Calculated properties

DFT-PBEsol predicts that Ge on Nb's site at the 1/2⟨111⟩ edge dislocation in Nb (space group Im-3m) (dislocation with b = 1/2⟨111⟩ lying along ⟨112⟩ in the (110) slip plane, defect–image distance 8.0 Å along the line) has a dNN(Ge) in the bulk of 2.83 Å and a Lowdin charge of Ge, bulk of -0.50 e.
DFT (r2SCAN) gives a single Ge interstitial in silicon-rich amorphous SiN:H with 13% H content (charge state 0, averaged over the lowest-energy site in each cell) (remark: this method missed its lab check; the glass is a bond-switching model) a nearest-neighbor distance of Ge of 1.73 Å.